DFT results

amorphous InGaZnO4 of low density (5.24 g/cm³), O atom (bonded to 2 In and 1 Zn; 3.51 Å from the defect) at an O vacancy (charge 0; the missing O was bonded to 1 In, 1 Ga and 1 Zn; nearest metals In at 1.4 Å, Ga at 1.4 Å, Zn at 2.6 Å, Zn at 3.4 Å and Zn at 3.5 Å) by r²SCAN (remark: such values missed their lab check; a learned potential made the glass) -> ¹⁷O quadrupole coupling C_Q (eQV_zz/h) 4.50 MHz, asymmetry parameter of the nuclear quadrupole interaction 0.26